With HSE06, we obtain for monoclinic CdAg<sub>2</sub>GeTeS<sub>3</sub> in Cm a calculated band gap of 1.12 eV.
Calculations on Pd4Al in P213 with r2SCAN+rVV10 yield a calculated band gap of 0.00 eV.
With r2SCAN+rVV10, with faces that a learned potential relaxed and DFT didn't, we obtain for BaLa5Se8 in I-4 (face: (0 0 1)) a formation energy of a 5 nm particle, from slabs that a learned potential relaxed and DFT didn't of -2.180 eV per atom.
Calculations on interstitial Ca in MgAl2Se4 in R-3m with the study of a defect in DD-RSH-CAM (with r2SCAN+rVV10's lattice and size correction) yield a defect's donor level by DD-RSH-CAM, below the conduction-band bottom of 1.08 eV and a defect's deepest level by DD-RSH-CAM, from the nearer band edge of 1.20 eV.
With r2SCAN, we obtain for orthorhombic Ir<sub>3</sub>Pr<sub>2</sub>Ge<sub>5</sub> in Ibam a density of 10.86 g/cm³, an energy above competing phases of -29 meV/atom and a states at Fermi level of 0.35 per eV per atom.
Calculations on the (130) surface of Nd2Rh4In3 in Cmce with r2SCAN yield a work function of 3.80 eV.
Calculations on orthorhombic Ga<sub>4</sub>Bi<sub>2</sub>O<sub>9</sub> in Pbam with HSE06 yield a formation energy of -1.70 eV/atom.
Calculations on TlAs in C2/m with r2SCAN+rVV10 yield a volume of 27.2 Å³/atom.
Calculations on tetragonal Ti<sub>6</sub>CN<sub>2</sub> in P4<sub>2</sub>/mnm (double counting: fixed, kelvin: 600) with r2SCAN+DMFT at 600 K with a fixed double counting, paramagnetic, with an assumed rate for phonons (remark: with mostly assumed scattering) yield a paramagnet's resistivity at 600 K by DMFT of 58 μΩ cm.
Calculations on tetragonal NiNb<sub>4</sub>Si in P4/mcc with r2SCAN yield a formation energy of -0.40 eV/atom.
Calculations on tetragonal InPt<sub>12</sub>Mn<sub>3</sub> in P4/mmm with r2SCAN yield a formation energy of -0.49 eV/atom.
With r2SCAN, we obtain for the orthorhombic Zn<sub>2</sub>IrCe (010) surface in Cmcm (remark: on (010), with the saddle 0.35 eV below the gas) a barrier to splitting gaseous N2 in r2SCAN of 0.00 eV.